Computed values

Crystal, Symmetry, Case, Theory, Remark, Energy relative to the ferromagnetically initialized state [meV per Co atom]
cobalt tin sulfide (Co3Sn2S2), R-3m, spin-paired calculation, PBE+D2, doubtful: it includes the strain energy of another functional's geometry, 10.85